Simulation summary

Crystal; Case; Theory; Remark; Activation barrier from the separately adsorbed reactants [eV]
conversion of adsorbed CHC(O)CHC(O)O and adsorbed oxygen into adsorbed CC(O)CHC(O)O and adsorbed OH on Rh(100); -; optB88-vdW//rev-vdW-DF2; the same calculation in rev-vdW-DF2 missed its lab check; 1.11
reaction RuCp2* + O* → Ru(cyclo[CCHCHCHCH])(Cp)* + OH* on Ru(10-15) precovered with 8.9 O per nm²; A = 1.69 nm²; r²SCAN+rVV10//rev-vdW-DF2; "the same calculation in rev-vdW-DF2 missed its lab check on clean surfaces' barriers; the layer rearranges into a higher form than its reference, and a lower one may exist; an adsorbate's ring lies on the surface, and has nearly left its metal; the layer rearranges into a lower form than its reference; the layer has a lower arrangement that the search missed; the barrier may be far too high, as the path may not begin at the reactant's lowest pose; the search may have missed a lower arrangement of the layer"; 1.92
reaction MoH2(EtCp)2* + O* → MoH2(cyclo[C(CHCH3)CHCHCHCH])(EtCp)* + OH* on Mo(110) precovered with 9.1 O per nm²; A = 1.75 nm²; RPBE//rev-vdW-DF2; "an adsorbate's ring lies on the surface, and has nearly left its metal; a lower minimum lies just before the saddle"; 1.66
ZrCpCl3 + Al(CH3)2Cl → ZrCpCl2 + Al(CH3)2Cl2 reaction on Al-terminated ZrAl3(110) in the D0_23 structure, all species adsorbed; -; rev-vdW-DF2; "this method missed its lab check; further bonds break past the saddle"; 0.90